crystal	space group	system	functional	remark	electrical resistivity at 300 K [μΩ-cm]
Sc2CuPd	Fm-3m	on the lattice of Sc2PtPd	r2SCAN meta-GGA	-	17.4
ZnZr2Sn	I4/mmm	on the lattice of MgZr2Sn	r2SCAN meta-GGA	-	24.6
PtLaBN	P4/nmm	-	r2SCAN meta-GGA	doubtful	33.2
Pd$_4$Sc$_3$Y	P4/mmm	-	r2SCAN meta-GGA	-	13.9
VCu2Zn	P4/mmm	-	r2SCAN meta-GGA	-	16.2
AlGaAu$_2$Ca	I$\bar{4}$m2	-	DFT (PBEsol)	-	16.2
ZrTiNSe	R3m	on the lattice of ZrTiCSe	DFT (PBEsol)	-	34.2
Sn$_2$Ru$_2$LaCa	P4mm	-	r2SCAN meta-GGA	-	68.6
MoV	P4/nmm	2/2 superlattice	r2SCAN meta-GGA	-	7.0
ZnRhPt$_2$	Pmm2	-	DFT (PBEsol)	-	28.2
AuPd2In	I4/mmm	-	DFT (PBEsol)	-	4.0
MoW$_2$NbB$_4$	Amm2	-	DFT (PBEsol)	-	14.4
ZnAgZr	P$\bar{6}$m2	-	DFT (PBEsol)	-	37.1
ZrY$_3$O	Pm$\bar{3}$m	-	r2SCAN meta-GGA	-	52.2
Pd$_2$Ca$_2$Si	Immm	using the La$_2$Pd$_2$Si cell parameters	DFT (PBEsol)	-	20.8
Ta4GaSi	I422	on the lattice of Zr4GaSi	r2SCAN meta-GGA	doubtful	122.4